Computed values

At the DFT-r2SCAN level, a neutral V_Mg center (site 3 of 3) in CoMg6NiO8 (P4/mmm) (32-atom supercell) shows a mean outward NN displacement Δr around the defect of 0.101 angstrom and a maximum change in position of a host atom of 0.184 angstrom.
According to r2SCAN+D4, a nanosheet of GaInS2 (P6_3mc) (thickness of 3 layers) has a cleavage energy Ecl of 0.24 J/m2.
According to DFT-r2SCAN, a S_Se center (site 1 of 2) in BaGa2Se4 (Cccm) (1 of 16 replaced) has a calculated max. energy gap near EF of 2.299 eV and a calculated energy gap between occupied and unoccupied states of 2.299 eV.
According to DFT-r2SCAN, AuAsTe (Pnma) has a lattice parameter a of 12.91 angstrom, a b-axis length of 4.516 angstrom and a c of 5.777 angstrom.
According to rVV10, Pd4S3Se2Te3 (P1) has a volume per atom of 22.1 A^3/atom.
At the OFR2 level, an Ag_Ti center in Mn4MoTi (F-43m) (1 of 4 replaced) shows a ΔE_sub of 1.79 eV.
At the DFT-r2SCAN level, W substituting for Sc in AlB2-type ScB2 (P6/mmm) (1 in 8) shows a ΔE_sub of 0.42 eV.
At the DFT-r2SCAN level, a NbRhZr2(110) slab (P4/mmm) (slab thickness = 9.3 Å) shows a workfunction of 3.97 eV.